DFT results

Formula	Case	Method	Remark	log10 of the forward rate constant in s⁻¹ at 200 °C	log10 of the forward rate constant in s⁻¹ at 300 °C	log10 of the forward rate constant in s⁻¹ at 400 °C	300 °C reverse rate constant per site at unit coverages, log10(k/s⁻¹)
the reaction Ru(acac)(CO)* → Ru(CO)* + acac* on Ru(10-15)	acac: acetylacetonate	harmonic transition-state theory on r²SCAN+rVV10//rev-vdW-DF2	the same calculation in rev-vdW-DF2 missed its lab check on barriers; the barrier may be too low, as DFT didn't follow the whole path	6.6	7.6	8.3	6.4
decomposition of surface-bound HCOO to surface-bound CO2 and hydrogen adatom on Mo(321)	-	harmonic transition-state theory on optB88-vdW//rev-vdW-DF2	the same calculation in rev-vdW-DF2 missed its lab check on barriers	5.0	6.4	7.3	2.5